Calculated properties

crystal; functional; remark; ΔEel for the reaction [eV]; ΔG_rxn (200 °C, each gas at 1 bar) [eV]; ΔG_rxn (300 °C, each gas at 1 bar) [eV]; ΔG_rxn (400 °C, each gas at 1 bar) [eV]
the reaction TiCpCl3(g) + 12 Al(CH3)2Cl(g) → Al3Ti(s) + 6 Al(CH3)Cl2(g) + 3 AlCl(g) + 5/2 C2H2(g) + 18 CH3(g); RPBE//rev-vdW-DF2; this method missed its lab check, putting depositions too far uphill; 39.85; 27.32; 25.11; 22.92